Simulation summary

formula & symmetry & case & theory & remark & result \\
\hline
bare Ir(111) & - & C atom (bonded to O and 2 C) of intact adsorbed acetone, coverage 0.98 per nm² & PBEsol ΔSCF on r2SCAN+rVV10 geometries & - & carbon 1s electron binding energy below the Fermi level after calibration against a single experimental peak 285.97 eV \\
P-site-doped InP (F-43m) with 3.1×10²⁰ C atoms per cm³ (1.56% of that sublattice) & - & periodic doping with neutral atoms, cell held at the pristine r2SCAN+rVV10 size and shape & DFT (r2SCAN) & the same calculation in HSE06 missed its lab check & relative SOC shift of the hole optical mass in the pristine crystal under equivalent rigid-band hole doping 14 % \\
aqueous [ReO3F(H2O)2] & - & octahedral, singlet & B3LYP-D4/C-PCM with 12 explicit outer waters & - & Re–F bond length (avg.) 1.967 Å; average Re–O(oxo) bond length 1.724 Å; mean Re–O(aqua) distance 2.209 Å; number of H-bonds donated by the solute to the outer waters 4; nHB accepted from outer-shell waters 4 \\
amorphous Al2O3 with 7.2 OH per nm² & - & reaction AlMe3 → AlMe2* + Me* (AlMe3 = trimethylaluminium) at a full inhibitor layer of (dimethylamino)trimethylsilane (bound by SiMe3(NMe2) + H* → SiC3H9* + C2H7N; 2.7 per nm²), 1.11 nm² cell, gas at 10 Pa & transition-state theory on optB88-vdW//r2SCAN+rVV10 & not checked against measurements; a higher saddle may lie on the way; no saddle was found; one patch of a glass that a learned potential made; the product can fall back, so it assumes a further step that takes 1 s; the products lie above the transition state; the slab has a lower form; with estimated vibrations & log10 of the net turnover frequency in s⁻¹ at 150 °C, neglecting competing reactions -16.7; log10 of the net turnover frequency in s⁻¹ at 250 °C, neglecting competing reactions -16.5; log10 of the net turnover frequency in s⁻¹ at 350 °C, neglecting competing reactions -16.4 \\
bare TiN(100) slab & - & reaction MoO2Cl2 → MoO2Cl* + Cl* at a full inhibitor layer of 1-hexyne (bound by BuCCH → C6H9* + ½ H2; 5.6 per nm²), 1.78 nm² surface unit cell, gas-phase pressure of 10 Pa & transition-state theory on optB88-vdW//r2SCAN+rVV10 & not checked against measurements; from a constrained structure, not a true saddle; the top may be a constrained point on the way into the layer; with estimated vibrations & log10 of the net turnover frequency in s⁻¹ at 250 °C, neglecting competing reactions -2.8; log10 of the net turnover frequency in s⁻¹ at 400 °C, neglecting competing reactions -2.3; log10 of the net turnover frequency in s⁻¹ at 550 °C, neglecting competing reactions -1.9 \\
gas-phase adduct of IrCl(CO)2 with SiH2Cl2 preceding oxidative addition to form IrH(SiHCl2)Cl(CO)2 & - & total electron spin 0 & r2SCAN-D4//ωB97X-D3(BJ) & not checked against measurements & enthalpy relative to the separated reactants at 298 K -59.6 kJ/mol \\
Ru & P63/mmc & under [0001] uniaxial compressive stress & DFT-PBEsol & - & compressive Cauchy stress at a compressive strain of 17% 69.3 GPa; compressive Cauchy stress at a compressive strain of 18% 57.6 GPa \\
α-quartz SiO2 & P3221 & C on Si's site next to interstitial O, charge +1, spin 1/2, about C1 symmetry, nucleus: O with 1 O at 1.33 Å, part of the defect and with the most spin & hybrid DFT (HSE06) & - & principal component of A(¹⁷O) with the smallest absolute value 77.1 MHz; ¹⁷O A-tensor eigenvalue of intermediate magnitude 78.4 MHz; ¹⁷O A-tensor eigenvalue of largest magnitude -290 MHz; core spin-polarisation contribution to A_iso(¹⁷O) 102 MHz \\
ordered Si0.5Ge0.5 & F-43m & primary knock-on silicon atom, PKA bonded to 4 Ge, 144-atom supercell, 0 K, recoil along [0.34 0.92 -1], 49° from the direction to a bonded neighbor, impact parameter 1.0 Å relative to the Si atom 3.8 Å ahead & r2SCAN molecular dynamics & not checked against measurements & stored energy of the relaxed damage for a recoil energy of 10.9 eV 7.02 eV; stored energy of the relaxed damage for a recoil energy of 11.9 eV 7.02 eV \\
C & Fd-3m & interstitial As, charge +1, 2 unpaired electrons, no free-carrier scattering, 1e20 defects/cm³ & r2SCAN + T-matrix and Boltzmann transport & this method missed its lab check on dopants that give free carriers; leaves out scattering by the defect's spin or reorientation & average rate of phonon scattering by defects at 4 THz from bond-stiffness changes alone 2.3 ns⁻¹; average rate of phonon scattering by defects at 6 THz from bond-stiffness changes alone 18 ns⁻¹; average rate of phonon scattering by defects at 8 THz from bond-stiffness changes alone 110 ns⁻¹; average rate of phonon scattering by defects at 12 THz from bond-stiffness changes alone 150 ns⁻¹; average rate of phonon scattering by defects at 16 THz from bond-stiffness changes alone 190 ns⁻¹; average rate of phonon scattering by defects at 24 THz from bond-stiffness changes alone 140 ns⁻¹ \\
clean (111)-oriented platinum surface & - & one impact of a neutral 4 eV Xe atom, angle to normal: 45°, impact parameters: 1.53 Å and 1.54 Å (two top-layer Pt atoms), slab temperature: 0 K & r2SCAN molecular dynamics & one trajectory, not a mean & d_max(Xe) below the top atom of the target (negative above it) -2.04 Å; r_min(projectile–Pt) over the trajectory 2.32 Å; maximum E_recoil over all Pt atoms of the slab 0.58 eV \\
bare Mo(110) & - & reaction [C2H3N3]* + Mo(CO)6 → [C2H3N3]Mo(CO)5* + CO at a full inhibitor layer of 1,2,4-triazole (bound by triazole → C2H3N3*; 2.6 per nm²), 1.54 nm² cell & rev-vdW-DF2//r2SCAN+rVV10 & not checked against measurements & final-state energy with products adsorbed, relative to reactants at infinite separation -1.34 eV; ΔEr for non-interacting reactants going to non-interacting products 0.15 eV \\
monoclinic HfO2 & P21/c & vacancy of Hf, net spin 1 μB at charge -1 and 0 μB at charge -2, in a metastable form at charge -1 & HISS & one charge is never the lowest (negative U); such values missed their lab check & Franck–Condon relaxation energy in charge state -1 after a vertical transition from charge state -2 1.67 eV; Huang–Rhys factor S for relaxation in charge state -1 from the geometry of charge state -2 48; effective mode energy in charge state -1, one-dimensional -1/-2 configuration coordinate 31 meV; Franck–Condon relaxation energy in charge state -2 after a vertical transition from charge state -1 1.72 eV; Huang–Rhys factor S for relaxation in charge state -2 from the geometry of charge state -1 49; effective mode energy in charge state -2, one-dimensional -1/-2 configuration coordinate 32 meV \\
gaseous Ga(MeCp)Me2 & - & name: dimethyl(methylcyclopentadienyl)gallium & ωB97X-D3(BJ) & - & Hirshfeld atomic charge of Ga 0.48 e; Hirshfeld charge q(MeCp) -0.15 e; least positive Hirshfeld charge on one methyl ligand -0.17 e; most positive Hirshfeld charge of an individual coordinated methyl group -0.16 e \\
gas-phase dissociation As(vinyl)⁺ → As⁺ + C2H3 & - & - & ωB97M-V//ωB97X-D3(BJ) & not checked against measurements; an atom's spin-orbit lowering may be too small & ΔE of dissociation at 0 K 4.30 eV \\
beta-N4Si3 & P63/m & hydrogen at an interstitial site (H_{i}), q = -1, w/o free-carrier scattering, directional avg. & PBEsol (partly with r2SCAN force constants) + T-matrix and Boltzmann transport & the same calculation in r2SCAN missed its lab check on dopants that give free carriers; the defect's scattering is probably a little low; this method makes the pure crystal's conductivity far too high; a defect's relative effect may be much too large & defect concentration at which κ_latt(300 K) is 10% below its defect-free value 2e+19 per cm³; defect concentration at which κ_latt(300 K) is 50% below its defect-free value 2.9e+20 per cm³ \\